DFT results

| compound | case | functional | remark | longitudinal sound speed along c at open circuit [km/s] |
|---|---|---|---|---|
| wurtzite-structure AlN containing 8.33 at.% zinc and 8.33 at.% zirconium relative to total cations | (0001) film, equibiaxial strain -1%, one SQS realization, cell contents Al40Zn4Zr4N48 | DFT-PBEsol | not checked against measurements | 9.54 |
| wurtzite Al0.75Sc0.25N with Y on 8.33% of the cation sites | (0001) film at +1% biaxial strain, one quasi-random Al32Sc12Y4N48 cell | DFT (LDA) | not checked against measurements | 8.37 |
| indium-doped wurtzite GaN (33.3% of cation sites) | (0001) film, equibiaxial strain -3%, one SQS realization, cell contents Ga32In16N48 | DFT-PBEsol | not checked against measurements | 7.43 |
| wurtzite AlN with Mg on 8.33% of the cation sites and Zr on 8.33% of the cation sites | (0001) film at +2% biaxial strain, one quasi-random Al40Mg4Zr4N48 cell | DFT-r2SCAN | not checked against measurements | 9.41 |
| wurtzite-structure AlN containing 16.7 at.% zinc and 16.7 at.% silicon relative to total cations | (0001) film, equibiaxial strain 0%, one SQS realization, cell contents Al32Zn8Si8N48 | DFT (LDA) | not checked against measurements | 10.19 |
| wurtzite-structure AlN containing 16.7 at.% gallium and 16.7 at.% yttrium relative to total cations | stress-free, Al32Ga8Y8N48 SQS supercell, one configuration | DFT (LDA) | - | 8.59 |
| wurtzite-structure GaN containing 16.7 at.% zinc and 16.7 at.% zirconium relative to total cations | (0001) film, equibiaxial strain 0%, one SQS realization, cell contents Ga32Zn8Zr8N48 | DFT-r2SCAN | not checked against measurements | 6.97 |
| wurtzite-structure AlN containing 4.17 at.% magnesium and 2.08 at.% tantalum relative to total cations | stress-free, Al45Mg2TaN48 SQS supercell, one configuration | DFT-PBEsol | - | 10.16 |
| wurtzite Al0.75Sc0.25N in which Si replaces 4.17% of the cations and C replaces 4.17% of the anions | stress-free, Al34Sc12Si2C2N46 SQS supercell, one configuration | r²SCAN+rVV10 | - | 9.34 |
| ZnO (wurtzite), Al content 12.5% of cation sites, compensating cation vacancies 6.25% of cation sites | stress-free, Zn39Al6O48 SQS supercell, one configuration | DFT-r2SCAN | not checked against measurements | 6.30 |
| Al0.75Sc0.25N (wurtzite), Ge content 6.25% of cation sites, compensating cation vacancies 2.08% of cation sites | stress-free, Al32Sc12Ge3N48 SQS supercell, one configuration | DFT (LDA) | - | 8.74 |
| wurtzite-structure GaN containing 16.7 at.% magnesium and 16.7 at.% titanium relative to total cations | stress-free, Ga32Mg8Ti8N48 SQS supercell, one configuration | DFT-r2SCAN | not checked against measurements | 7.65 |
| wurtzite AlN with Ca on 8.33% of the cation sites and Hf on 8.33% of the cation sites | (0001) film at +2% biaxial strain, one quasi-random Al40Ca4Hf4N48 cell | DFT-r2SCAN | not checked against measurements | 8.57 |
| wurtzite Zn0.67Mg0.33O with S on 2.08% of the anion sites | stress-free, one quasi-random Zn32Mg16O47S cell | DFT-r2SCAN | not checked against measurements | 6.81 |
| lutetium-doped wurtzite GaN (16.7% of cation sites) | (0001) film, equibiaxial strain -1%, one SQS realization, cell contents Ga40Lu8N48 | DFT-r2SCAN | not checked against measurements | 6.79 |
| gadolinium-doped wurtzite Al0.83Sc0.17N (16.7% of cation sites) | stress-free, Al32Sc8Gd8N48 SQS supercell, one configuration | DFT (LDA) | - | 7.54 |
| wurtzite-structure Al0.75Sc0.25N containing 2.08 at.% calcium and 2.08 at.% zirconium relative to total cations | stress-free, Al34Sc12ZrCaN48 SQS supercell, one configuration | r²SCAN+rVV10 | - | 9.16 |
| wurtzite Al0.67Sc0.33N with Ti on 2.08% of the cation sites and C on 2.08% of the anion sites | stress-free, one quasi-random Al31Sc16TiCN47 cell | DFT-PBEsol | - | 8.37 |
| wurtzite-structure GaN containing 6.25 at.% magnesium and 2.08 at.% tungsten relative to total cations | stress-free, Ga44Mg3WN48 SQS supercell, one configuration | DFT (LDA) | not checked against measurements | 7.79 |
| gallium-doped wurtzite Al0.75Sc0.25N (16.7% of cation sites) | stress-free, Al28Sc12Ga8N48 SQS supercell, one configuration | DFT (LDA) | - | 8.61 |
| lanthanum-doped wurtzite Al0.75Sc0.25N (16.7% of cation sites) | stress-free, Al28Sc12La8N48 SQS supercell, one configuration | DFT (LDA) | - | 7.42 |
| magnesium-doped wurtzite ZnO (41.7% of cation sites) | stress-free, Zn28Mg20O48 SQS supercell, one configuration | DFT (LDA) | not checked against measurements | 6.98 |
| neodymium-doped wurtzite AlN (25% of cation sites) | stress-free, Al36Nd12N48 SQS supercell, one configuration | DFT-PBEsol | - | 7.63 |
| wurtzite-structure AlN containing 12.5 at.% gallium and 12.5 at.% lutetium relative to total cations | stress-free, Al36Ga6Lu6N48 SQS supercell, one configuration | DFT (LDA) | - | 8.25 |
| wurtzite-structure AlN containing 16.7 at.% beryllium and 16.7 at.% silicon relative to total cations | stress-free, Al32Be8Si8N48 SQS supercell, one configuration | DFT-r2SCAN | - | 11.17 |
| wurtzite-structure AlN containing 4.17 at.% gallium and 4.17 at.% lanthanum relative to total cations | stress-free, Al44Ga2La2N48 SQS supercell, one configuration | DFT-HSE06 | - | 10.26 |
| boron-doped wurtzite Ga0.75Sc0.25N (8.33% of cation sites) | stress-free, Ga32Sc12B4N48 SQS supercell, one configuration | r²SCAN+rVV10 | not checked against measurements | 7.50 |
| iron-doped wurtzite AlN (4.17% of cation sites) | stress-free, Al46Fe2N48 SQS supercell, one configuration | DFT-HSE06 | - | 10.93 |
| wurtzite-structure Al0.67Sc0.33N containing 2.08 at.% calcium and 2.08 at.% hafnium relative to total cations | stress-free, Al30Sc16HfCaN48 SQS supercell, one configuration | DFT-PBEsol | - | 8.10 |
| wurtzite Ga0.75Sc0.25N with La on 8.33% of the cation sites | stress-free, one quasi-random Ga32Sc12La4N48 cell | DFT (LDA) | not checked against measurements | 6.67 |
| wurtzite-structure AlN containing 16.7 at.% magnesium and 8.33 at.% tantalum relative to total cations | (0001) film, equibiaxial strain -2%, one SQS realization, cell contents Al36Mg8Ta4N48 | DFT-r2SCAN | not checked against measurements | 9.35 |
| wurtzite-structure GaN containing 12.5 at.% lithium and 12.5 at.% niobium relative to total cations | stress-free, Ga36Li6Nb6N48 SQS supercell, one configuration | DFT-HSE06 | not checked against measurements | 6.25 |